Computed values

Crystal, Case, Method, Remark, Shortest bond from adsorbate C to surface Ni [Å]
CF₂ adsorbed on the bare (100) facet of Ni, "coverage 1.04 per nm², intact", rev-vdW-DF2, "at best metastable, as a reacted form is lower in r2SCAN+rVV10", 1.90